aluminum nitride, Ni_Al center, charge -1, 2 unpaired electrons by DFT-HSE06 (remark: from a small supercell, whose images affect the defect strongly; the force constants are rough) -> Ni–N bond-stretching force constant (2 nearest N neighbours) 6.7 eV/Å², Ni–N stretching force constant for the 3rd nearest N atom 4.8 eV/Å², bond-stretching force constant k between Ni and its 4th closest N atom 5.6 eV/Å²